We ran r2SCAN meta-GGA on Ir$_2$GaSn (space group P$\bar{6}$m2) (remark: doubtful) and found that its density of states within about 0.2 eV of the Fermi energy is 0.340 states/eV per atom.

When AlB2-type HfB$_2$ (at 8 GPa) is calculated with DFT (PBEsol), the density of states within about 0.2 eV of the Fermi energy is 0.096 states/eV per atom, the direction-averaged Drude plasma frequency is 4.839 eV, the in-plane Drude plasma frequency is 4.930 eV, the ω$_p$ ∥ c is 4.652 eV, the bulk resistivity × MFP, directional mean is 21.17 10⁻¹⁶ Ω m² and the product of resistivity and electron mean free path in the ab plane is 20.41 10⁻¹⁶ Ω m².

We ran DFT (PBE) on InGaTe2 (space group I222) (-4.5% biaxial strain in the (001) plane, other dimensions held) and found that its elastic strain energy is 25.90 meV atom⁻¹ and its ⟨σ$_∥$⟩ (tension positive) is -3.397 GPa.

When HfMo2N3 (space group C2/m) (C2/m order with 33% unlike pairs) is calculated with DFT-LDA, the density of states within about 0.4 eV of the Fermi energy is 0.368 states/eV per atom.

We ran DFT (PBEsol) on Pd2GeAl (space group C222) (on the lattice of Pd2GeSi) and found that its ⟨d$_{NN}$⟩ is 2.500 Å and its ⟨d$_{NN}$⟩ (Al site, 4-fold coordination) is 2.499 Å.

We ran DFT (PBEsol) on BaIn$_2$ (space group P4/nmm) (-3% uniaxial strain along [110]) and found that its lowest zone-center optical phonon frequency (negative if imaginary) is 50.33 1/cm.

When Cu$_4$ICl$_3$ (space group P$\bar{4}$3m) (-3% biaxial strain in the (111) plane, other dimensions held) is calculated with r2SCAN meta-GGA (remark: doubtful: the differences between the cells may be largely numerical noise or rounding), the lowest zone-center optical phonon frequency (negative if imaginary) is -49.77 1/cm.

We ran WC on WMoSSe$_3$ (space group P3m1) and found that its theoretical VBM–CBM gap is 0.66 eV.

We ran PET-OMat-S (machine-learned potential) on TiNbMo2 (space group C2/m) (remark: without LO-TO splitting) and found that its ω$_{max}$(Γ) is 247 1/cm.

We ran GLLB-SC on PbZnSSe (space group R3m) and found that its m$_e$* is 0.32 m_e.

We ran r²SCAN+rVV10 on Mo$_2$Se$_3$Te (space group P3m1) (+1.6% biaxial strain in the (0001) plane) and found that its m$_e$* is 0.68 m_e.

We ran MACE-MPA-0 (machine-learned potential) on ThB6 (space group Pm-3m) (-0.8% biaxial strain in the (001) plane) and found that its lowest zone-center optical phonon frequency (negative if imaginary) is 141.0 1/cm.

When Li$_3$NbS$_4$ (space group P$\bar{4}$3m) (on the lattice of Li3CrS4) is calculated with DFT (PBEsol), the bulk modulus B is 15 GPa.

We ran SevenNet-0 (machine-learned potential) on Hf2Si2PI (space group P4mm) (remark: doubtful: it relaxed to a cell whose proportions differ from the given one's by over 8%; without LO-TO splitting) and found that its ω$_{max}$(Γ) is 339 1/cm.

We ran DFT (PBEsol) on VCoGe (space group P6$_3$/mmc) and found that its E$_f$ is -0.36 eV atom⁻¹.

When Fe$_9$CoPtPd (space group Pm) is calculated with EAM (force field), the lowest zone-center optical phonon frequency (negative if imaginary) is 90.66 1/cm.

When CdSnS$_2$ (space group R3m) is calculated with PET-OMAD-S+D3(BJ) (machine-learned potential), the bulk modulus B is 33 GPa.

We ran DFT (PBE) on TiSe (space group Pnma) and found that its density of states within about 0.2 eV of the Fermi energy is 0.542 states/eV per atom.

We ran MS2 on CoNi$_2$Ge$_6$ (space group I4/mmm) and found that its cell volume per atom is 14.8 Å³ per atom.

When SnSSe (space group C2/m) (-1% uniaxial strain along [010]) is calculated with PBEsol0, the theoretical lowest direct bandgap is 2.291 eV.

We ran r²SCAN+D3(BJ) on AlBNAs (space group P$\bar{6}$m2) (on the lattice of AlBNP) and found that its theoretical lowest direct bandgap is 0.725 eV.

When ZrHfSe$_4$ (space group P$\bar{4}$m2) is calculated with DFT (PBEsol) (remark: doubtful: the gap is so narrow that the bands may be crossed or inverted), the theoretical lowest direct bandgap is 0.195 eV.

We ran DFT (PBEsol) on AgAu$_3$O$_2$ (space group R$\bar{3}$m) and found that its cell volume per atom is 17.2 Å³ per atom.

When WAg (space group Cmmm) is calculated with DFT (PBEsol), the ρ$_{calc}$ is 15.12 g cm⁻³, the ⟨d$_{NN}$⟩ is 2.652 Å, the a is 3.201 Å, the b is 4.230 Å, the unit cell dimension c is 4.730 Å and the ⟨d$_{NN}$⟩ (Ag site, 14-fold coordination) is 2.938 Å.